Calculated properties

At the HSE06 level, the (100) Cu2AlBSe4 surface in #82 (film thickness 13.4 Å) shows an electron affinity of 4.80 eV.
According to r2SCAN, the (101) surface of AgBiF4 in P4/mmm (13.0 Å film) has an ionization energy of 6.31 eV.
At the r2SCAN level, a tungsten-for-niobium substitution (W_Nb) in TiNbCo6 in #187 (substituted fraction x = 1/6) shows a density of states within about 0.4 eV of the Fermi level of 1.017 states/eV per atom.
At the HSE06 level, CuAg3P4Se4 in Pm shows a computed band gap of 0.00 eV.
At the HSE06 level, Pb4STe2Se in #139 shows a volume of 31.4 Å³ per atom.
According to optB86b-vdW, MgIn2Se4 in #111 has a computed widest gap near the Fermi level of 1.069 eV and a computed gap between filled and empty levels of 1.069 eV.
According to PBEsol, the (001) ordered PbS0.4Se0.6 surface in #71 (film thickness 10.6 Å) has a surface energy of 0.55 J/m².
At the PBEsol level, the (010) Ca2MgPd2 surface in #71 (film thickness 11.7 Å) shows a computed band gap of 0.00 eV.
At the HSE06 level, a niobium-for-tantalum substitution (Nb_Ta) (site 2 of 2) in Ta3Ti2VC6 in #2 (substituted fraction x = 1/6) shows a substitution energy of 0.14 eV.
According to optB88-vdW, the (10-11) surface of Rh3In4 in R-3m (11.5 Å film) (remark: doubtful: it includes the strain energy of another functional's geometry) has a surface energy of 1.35 J/m².
According to SevenNet-l3i5 (machine-learned potential), a neutral Ba vacancy (3-fold site) in Ba5As2 in P-1 (28-atom cell, As-rich) has a formation energy of -0.93 eV.
According to r²SCAN+rVV10, Ti2CrIr in #225 has a magnetic moment of 0.21 μB per atom.
At the HSE06 level, a tungsten-for-tantalum substitution (W_Ta) (site 1 of 2) in TaIr in #51 (substituted fraction x = 1/12) shows a substitution energy of 0.73 eV.
According to PBEsol, scheelite EuVO4 has a volume of 12.2 Å³ per atom.
According to HSE06, the (10-11) surface of Ca4Au2Ge in R-3m (12.9 Å film) (remark: doubtful: it includes the strain energy of another functional's geometry) has a surface energy of 0.69 J/m².
According to PBEsol, ZrNbSb in #62 has a formation energy of -0.58 eV per atom.
At the HISS level, MgMoPt6 in P4/mmm shows a density of states within about 0.4 eV of the Fermi level of 0.425 states/eV per atom.
According to MACE-MPA-0 (machine-learned potential), the (001) Sc4AsSe4 surface in #87 (film thickness 5.4 Å) has a surface energy of 0.33 J/m².
At the MACE-MPA-0 (machine-learned potential) level, a phosphorus-for-selenium substitution (P_Se) (site 3 of 3) in ordered CdSe0.75Te0.25 in #160 (substituted fraction x = 1/12) shows a substitution energy of 1.31 eV.
At the PBEsol level, the (10-10) SrZnO2 surface in #152 (film thickness 6.5 Å) shows an ionization energy of 4.34 eV.
At the LDA level, the (111) Co3Ni surface in #221 (film thickness 6.0 Å) shows a work function of 5.19 eV.
According to rVV10, a 2D slab of PtSnMoS6 in #149 (2-layer stack) has a computed band gap of 0.38 eV.
According to PBEsol, the (100) Mg3S2Se surface in #71 (film thickness 5.6 Å) has an ionization energy of 4.65 eV.
At the PBEsol level, a neutral Sn-on-Mg antisite (next to 3 Mg, 1 Sn and 12 Zn) in Mg3Zn8Sn in P3m1 (36-atom cell) shows a density of states within about 0.4 eV of the Fermi level of 0.298 states/eV per atom.